Calculated properties

SnTlAgCl5F in #1 was studied in MGGAC, where its calculated band gap equals 3.08 eV.

InPdSr in #12 was studied in r²SCAN+SOC, where its calculated band gap equals 0.00 eV.

CdAgLaAs2 in #156 was studied in LAK, where its calculated band gap equals 1.05 eV.

Within OFR2, Al3CuRu2 in #65 is found to have a calculated band gap of 0.00 eV.